Calculated properties

DD-RSH-CAM run on HfO2 [Pca21, no. 29], beryllium-for-hafnium substitution finished: (0/2-) charge transition level above the VBM = 2.28 eV, (0/2-) charge transition level below the CBM = 4.82 eV
r2SCAN with HSE06 band edges run on 4H-SiC [P63mc, no. 186], tantalum-for-silicon substitution, substitutional site 2a, coordination number 4 with C ligands, mean bond length at the site 1.88 Å (remark: a further charge may be stable) finished: maximum stable charge state, q_max = 1 e, lowest thermodynamically stable charge state = 0.00 e
r2SCAN+rVV10 run on dehydrated amorphous SiO2 with 1.4 free OH groups per nm² and strained, exposed Si atoms, reaction HfCl4 → HfCl3* + Cl* at a full inhibitor layer of aniline (bound by aniline → C6H6N* + H*; 1.4 per nm²), supercell area of 1.45 nm² (remark: an unconfirmed saddle; one patch of a glass that a learned potential made; the slab has a lower form) finished: Bader net atomic charge of the reacting Si at the saddle point = 3.24 e, Bader net atomic charge of the reacting O at the saddle point = -1.48 e, Bader net atomic charge of the reacting Hf at the saddle point = 2.51 e, Bader net atomic charge of the reacting Cl at the saddle point = -0.72 e
r²SCAN run on Al [Fm-3m, no. 225], isolated 0.46 nm thick (111) slab, 2-atomic-layer-thick film (remark: not checked against measurements) finished: per-atom excess energy E_exc vs. bulk (0 K) = 0.389 eV atom⁻¹, (E − E_bulk)/A at 0 K (A the nominal surface area) = 0.91 J m⁻²
r2SCAN+rVV10//rev-vdW-DF2 run on bimolecular surface reaction of MoOCl3 and AlH3 adsorbates to AlH3Cl and MoOCl2 adsorbates on the (110) face of molybdenum (remark: the same calculation in rev-vdW-DF2 missed its lab check; only an estimate, as no saddle converged; further bonds break past the saddle) finished: E_a relative to separately adsorbed reactants = 0.95 eV
LAK on r2SCAN geometries run on a-InGaZnO (In:Ga:Zn = 2:1:1), O atom (bonded to 3 Ga; 3.17 Å from the defect) at an O vacancy holding one H (charge -1; as H on metal; the missing O was bonded to 2 Ga and 1 Zn; nearest metals Ga at 1.7 Å, Ga at 1.9 Å, Zn at 2.4 Å, Ga at 2.6 Å and Ga at 3.7 Å) (remark: such values missed their lab check; a learned potential made the glass; the structure isn't a minimum in HSE06; metals trap two of the electrons, and in HSE06 such forms are almost never as stable as charge +1) finished: ¹⁷O QCC (C_Q) = 5.44 MHz
optB88-vdW//r2SCAN+rVV10 run on bare cobalt(0001), reaction Ru(EtCp)(NC4H4) → C11H12NRu* + H* (by C-H scission; Ru(EtCp)(NC4H4) = (ethylcyclopentadienyl)(pyrrolyl)ruthenium), supercell area of 0.84 nm² (remark: not checked against measurements) finished: E(adsorbed products) − E(separated reactants) = -1.93 eV
PBE0-D3(BJ)//ωB97X-D3(BJ) run on gaseous HfF2(NMe2)2, name: bis(dimethylamido)difluorohafnium (remark: not checked against measurements) finished: vertical ionization potential = 8.21 eV, ionization energy (adiabatic) = 7.51 eV
HSE run on zinc-blende SiGe [F-43m, no. 216], silicon-site vacancy, an ordered alloy, charge +1, spin 1/2, about C3v symmetry, nucleus: Si with 4 Ge at 2.40 to 2.41 Å, 6.11 Å from the atom with the most spin, mean of 3 alike (remark: sensitive to the k-mesh; the isotropic part lacks core polarization) finished: isotropic hyperfine constant a(²⁹Si) = -10.5 MHz, axial component b of the ²⁹Si hyperfine tensor (A∥ = a + 2b) = -2.24 MHz
optB88-vdW//rev-vdW-DF2 run on reaction Ru(chd)(CO)3* → Ru(CO)3* + chd* on Ru(0001) precovered with 7.5 H per nm², 1.59 nm² cell, chd: 1,3-cyclohexadiene (remark: the same calculation in rev-vdW-DF2 missed its lab check on clean surfaces' barriers; DFT didn't follow the whole path; the clean surface's value is doubtful) finished: transition-state destabilization relative to the clean surface, both energies referenced to the gas (positive = less stable) = 0.28 eV
GGA-PBEsol run on germanium (100)-(2×1) surface with one OH group and one hydrogen atom per dimer and the groups lined up on one side of the row, band of the Hf-N stretch of N bonded to two C and Hf (mixed with the rock of CH3 bonded to C; rock of CH3 bonded to N; the highest in wavenumber of 3 such; one mode per cell) at the reacting site after the step O-H* + Hf(NEtMe)4 → O-Hf(NEtMe)3* + HNEtMe, simulation cell of 1.3 nm² (remark: not checked against measurements; the product may have lower forms; rough, from few k-points) finished: per-cell infrared absorption intensity summed over x and y in the surface plane = 40 km/mol
r²SCAN run on amorphous InGaZnO4 with a low mass density of 5.24 g cm⁻³, O atom (bonded to 1 In, 1 Ga and 2 Zn; 2.58 Å from the defect) at interstitial H (charge +1; as a hydroxyl; nearest metals Ga at 2.4 Å, Zn at 2.5 Å, In at 2.9 Å, Zn at 2.9 Å and Zn at 3.0 Å) (remark: such values missed their lab check; a learned potential made the glass; includes a lasting rearrangement of the glass) finished: ¹⁷O QCC (C_Q) = -2.42 MHz, asymmetry η_Q of the quadrupole coupling tensor = 0.41
RPBE//rev-vdW-DF2 run on BO* → B* + O* on Si-terminated NiSi2(111) (remark: not checked against measurements) finished: energy change of the surface reaction, each species adsorbed on its own = 1.62 eV
PBEsol on r2SCAN geometries run on Ru substituted at the Ni position in non-crystalline Ni55W45, mean across local environments, one per site (remark: not checked against measurements; a learned potential made the glass; only 2 sites gave a value; sites were chosen for an easy hop of the host's atom) finished: jump barrier into an adjacent nickel vacancy = 0.19 eV
DLPNO-CCSD(T)/CBS//B3LYP-D4 plus ωB97M-V/SMD solvation run on the aqueous oxidation of the Si-Si bond of SiH2(OH)-SiH2F (a cluster model of silicon) by H2O2, 3 further explicit waters, etchant at 1 mol/L, multistep oxidation (remark: this method missed its lab check; in ωB97M-V/SMD it lies below a neighboring minimum, so is no barrier from that side) finished: activation free energy ΔG‡ from the isolated reactants to TS1 at 25 °C (H transfer with formation of the Si-O bond) = 46.2 kJ/mol
r2SCAN + SOC run on L12 TiPd3 [Pm-3m], r2SCAN structure finished: mean Fermi velocity v_F = 4.55 ×10⁵ m/s
transition-state theory with Eckart tunneling on ωB97M-V//ωB97X-D3(BJ) run on gas-phase reaction HfCl4 + Si(OCH3)(OSiH3)3 → Hf(CH3O)Cl3 + SiCl(OSiH3)3, second reactant: a molecular model of a methoxy group; surface modeled: silica (remark: not checked against measurements; another of the model's groups binds in the highest saddle, which may lie too low; overstated, as the saddle lies below the reactants) finished: log₁₀ of the rate coefficient in cm³ molecule⁻¹ s⁻¹ at 100 °C in the high-pressure limit = -17.8, log₁₀ of the rate coefficient in cm³ molecule⁻¹ s⁻¹ at 200 °C in the high-pressure limit = -17.7, log₁₀ of the rate coefficient in cm³ molecule⁻¹ s⁻¹ at 300 °C in the high-pressure limit = -17.5, log₁₀ of the rate coefficient in cm³ molecule⁻¹ s⁻¹ at 400 °C in the high-pressure limit = -17.4
r2SCAN-D4//ωB97X-D3(BJ) run on gaseous AlCl2(OiPr), name: dichloro(isopropoxo)aluminium (remark: not checked against measurements) finished: vertical ionization potential = 9.99 eV, ionization energy (adiabatic) = 9.49 eV, EA_adiab = 1.06 eV, VDE of the anion = 2.44 eV
DD-RSH-CAM run on rutile (TiO2), tin-for-titanium substitution finished: lowest thermodynamically stable charge state = 0.00 e
ωB97M-V//ωB97X-D3(BJ) run on gaseous Zr(NEtMe)3⁻, singlet, anion of: tris(ethylmethylamido)zirconium (remark: more diffuse functions might bind the anion more) finished: singlet–triplet electronic energy gap (E_T − E_S) = 0.34 eV
HSE06 on r2SCAN+rVV10 geometries run on vacancy-compensated Ca-doped Pca2₁ HfO2, Ca on 3.12% of cation sites and vacancies on 1.56% of O sites, +3% biaxially strained (001) film, disorder represented by a single Hf31CaO63 SQS, concerted polarization flip, polar and spacer layers exchanging roles (remark: not checked against measurements; the path passes a structure below both polar states; may be too low, as this method's own top may lie elsewhere) finished: switching barrier E_b = 3.2 meV per formula unit
a collision-limit estimate on ωB97M(2)//PBE0-D3(BJ) run on gas-phase reaction Sn(iPr)(NMe2)3 → Sn(iPr)(NMe2)2 + NMe2 (remark: not checked against measurements) finished: log10 of an upper bound on the high-pressure rate constant in s⁻¹ at 200 °C = -7.7, log10 of an upper bound on the high-pressure rate constant in s⁻¹ at 300 °C = -2.8, log10 of an upper bound on the high-pressure rate constant in s⁻¹ at 400 °C = 0.7
r²SCAN run on interstitial N at the metastable form of the coincidence interface of tetragonal MoSi2(110) with O-terminated α-quartz SiO2(0001), 1 solute per 1.59 nm², 9:7 surface unit cell match, twist angle 19°, SiO2 strain 4.4% and 4% (remark: not checked against measurements; an idealized interface, with no sites tried inside the SiO2; the partner has distorted; the clean interface may be only metastable; may not be fully relaxed; the host has moments that may be an artifact) finished: segregation energy at the most stable site, relative to an interstitial site in bulk MoSi2 (negative = favourable) = -4.50 eV
DD-r2SCAN run on beta-Ga2O3 [C2/m, no. 12], beryllium-for-gallium substitution, most favourable atomic arrangement for each defect charge (remark: not checked against measurements) finished: (0/-) charge transition level above the VBM = 2.01 eV, shift per unit pressure of the (0/-1) defect level measured from the valence band edge, E_T − E_V = -5 meV/GPa, d(E_C − E_T)/dp, 0/-1 level = 50 meV/GPa
rev-vdW-DF2 run on pseudomorphic Co on clean TaC(100) (remark: the same calculation in r2SCAN+rVV10 missed its lab check on wetting) finished: energy change per atom on transferring metal from its unstrained bulk to monolayer 1 (negative when it wets) = 1.02 eV, ΔE_f (ML 2) per atom vs. unstrained bulk metal = -0.10 eV, ΔE_f (ML 3) per atom vs. unstrained bulk metal = 0.27 eV, energy per unit area to cover the bare substrate with one monolayer taken from the bulk metal = 1.65 J m⁻², monolayer binding energy per adatom, relative to atoms in vacuum, for the first ML (> 0 if bound) = 4.15 eV
ωB97X-D3(BJ) run on gaseous SiMe(NHMe)⁺, doublet, cation of: methyl(methylamido)silicon finished: center-to-ligand Si-C separation = 1.852 Å, Si–N interatomic distance = 1.646 Å, θ(C–Si–N) = 120 °
HSE06 on r2SCAN geometries run on a-InGaZnO (In:Ga:Zn = 1:3:2), In atom (neighbours O at 2.05, 2.12, 2.13, 2.17 and 2.29 Å; nearest metal Ga at 3.06 Å; 5.7 Å from the defect) at an O vacancy (charge +1; the missing O was bonded to 2 Ga and 2 Zn; nearest metals Zn at 1.4 Å, Ga at 1.8 Å, Zn at 2.3 Å, Ga at 2.3 Å and Ga at 3.4 Å) (remark: a learned potential made the glass; this form is never the stable one in HSE06) finished: N_s↑ − N_s↓ in the atom's PAW sphere = 0.001 electrons, p-projected spin density integrated over the atomic PAW sphere = 0.000 electrons, net spin of d character in the atom's projector augmented-wave sphere = 0.000 electrons
r²SCAN run on monoclinic ZrO2 [P21/c, no. 14], rhenium-for-zirconium substitution, net spin moment: 0 μB for charge +3, 1 μB for charge +2 (remark: the host also self-traps holes; such energies were too low in their lab check) finished: classical (Franck-Condon) emission energy for radiative hole capture at charge +2 = 0.19 eV, vertical optical transition energy for hole ionization at q = +3 = 1.75 eV
RPBE//rev-vdW-DF2 run on overlayer of NH on the Si-terminated hexagonal MoSi2(10-11) surface, A = 1.07 nm² (remark: not checked against measurements; the surface itself rearranges) finished: average formation energy per adsorbate at a coverage of 13.1 nm⁻², relative to gas-phase NH3 and H2 = 0.06 eV, average formation energy per adsorbate at a coverage of 15.9 nm⁻², relative to gas-phase NH3 and H2 = 0.15 eV
r²SCAN run on vacancy-compensated Ba-doped Pca2₁ ZrO2, Ba on 3.12% of cation sites and vacancies on 1.56% of O sites, ε = -2% (biaxial), (001) film, Zr31BaO63 SQS supercell, uniform P reversal, oxygen moving across the cation planes via a Pbcm structure (remark: the same calculation in r2SCAN+rVV10 missed its lab check; real films switch at far lower fields) finished: intrinsic coercive field for forward switching, from the steepest slope of the energy path = 17.7 MV/cm, intrinsic coercive field from the maximum slope of the switching path, backward = 15.5 MV/cm
r²SCAN run on amorphous In-Ga-Zn oxide (In:Ga:Zn = 2:1:2), O atom (bonded to 3 In and 1 Zn; 2.64 Å from the defect) at an O vacancy holding one H (charge +1; as H on metal; the missing O was bonded to 3 In and 1 Ga; nearest metals Ga at 1.8 Å, In at 2.4 Å, In at 2.5 Å, In at 2.5 Å and Ga at 3.6 Å) (remark: not checked against measurements; a learned potential made the glass; without the cell's charged background, about 0.2 eV higher per unit of positive charge; with the core hole its sign may differ) finished: O 1s BE shift (initial state only) vs. mean O BE of the defect-free film = 0.89 eV, O 1s BE shift (initial state only, same atom, defective minus pristine) = 0.38 eV
r2SCAN on r2SCAN+rVV10 geometries run on fluorosilicate glass (SiOF) with 7% F (modelled as Si36F8O68), reaction Si-F + H2O → Si-OH + HF of one molecule with one Si-F bond, at one 1.58 Å bond picked for a low product, with the attacked Si bonded to 1 F and 3 O, and the leaving F to 1 Si (remark: barely checked against measurements; the glass is a bond-switching model; probably about 0.2 eV too low, to judge by coupled cluster on molecules) finished: transition state energy E_TS (referenced to the free gas and pristine glass) = 1.15 eV, energy barrier relative to the most stable pre-reaction complex at the bond = 1.54 eV